{"formula": "Nb2MoGaC2", "sg": "P63/mmc", "case": "neutral Ga vacancy", "xc": "r2SCAN", "total magnetic moment difference (cell with one vacancy minus perfect cell) [μ_B]": 0.00}
{"formula": "Ga₂Ca₃Ge₄O₁₄", "sg": "C2", "case": "neutral O vacancy", "xc": "r2SCAN", "total magnetic moment difference (cell with one vacancy minus perfect cell) [μ_B]": 0.00}
{"formula": "Sr₅NaGe₅N₂", "sg": "Pmmn", "case": "neutral N vacancy", "xc": "r2SCAN", "total magnetic moment difference (cell with one vacancy minus perfect cell) [μ_B]": 0.00}
{"formula": "FeNi₂SbO₆", "sg": "R3", "case": "neutral O vacancy", "xc": "r2SCAN+U", "total magnetic moment difference (cell with one vacancy minus perfect cell) [μ_B]": 0.00}
{"formula": "ordered ZnSe₀.₂S₀.₈", "sg": "I-4m2", "case": "neutral Se vacancy", "xc": "HSE06", "total magnetic moment difference (cell with one vacancy minus perfect cell) [μ_B]": 0.00}
{"formula": "Li₆Ni₉P₈O₃₂", "sg": "P-1", "case": "neutral O vacancy", "xc": "r2SCAN+U", "total magnetic moment difference (cell with one vacancy minus perfect cell) [μ_B]": 0.00}
{"formula": "Pd2Si", "sg": "Fm-3m", "case": "neutral Pd vacancy", "xc": "r2SCAN", "total magnetic moment difference (cell with one vacancy minus perfect cell) [μ_B]": 0.00}
{"formula": "CaMnGeO4", "sg": "Pnma", "case": "neutral O vacancy", "xc": "r2SCAN+U", "total magnetic moment difference (cell with one vacancy minus perfect cell) [μ_B]": 0.00}
{"formula": "IrMg₃O₆", "sg": "R3", "case": "neutral O vacancy", "xc": "r2SCAN", "total magnetic moment difference (cell with one vacancy minus perfect cell) [μ_B]": 0.74}
{"formula": "Ca3AsN", "sg": "Pnma", "case": "neutral N vacancy", "xc": "r2SCAN", "total magnetic moment difference (cell with one vacancy minus perfect cell) [μ_B]": 0.00}
{"formula": "CdAg₃Mg₆", "sg": "P2₁/m", "case": "neutral Mg vacancy", "xc": "r2SCAN", "total magnetic moment difference (cell with one vacancy minus perfect cell) [μ_B]": 0.00}
{"formula": "TiSi₂O₆", "sg": "C2/c", "case": "neutral O vacancy", "xc": "r2SCAN", "total magnetic moment difference (cell with one vacancy minus perfect cell) [μ_B]": 0.00}
{"formula": "PdCu₂Te₆", "sg": "P2₁/c", "case": "neutral Cu vacancy", "xc": "r2SCAN+rVV10", "total magnetic moment difference (cell with one vacancy minus perfect cell) [μ_B]": 0.00}
{"formula": "Ba₆Al₂O₁₀", "sg": "I4/m", "case": "neutral O vacancy", "xc": "r2SCAN", "total magnetic moment difference (cell with one vacancy minus perfect cell) [μ_B]": 0.00}
{"formula": "ordered Hf₀.₁₂₅Ti₀.₈₇₅N", "sg": "Fm-3m", "case": "neutral N vacancy", "xc": "r2SCAN", "total magnetic moment difference (cell with one vacancy minus perfect cell) [μ_B]": 0.00}
{"formula": "Cu₂GeTe₂S", "sg": "Cc", "case": "neutral Cu vacancy", "xc": "r2SCAN", "total magnetic moment difference (cell with one vacancy minus perfect cell) [μ_B]": 0.00}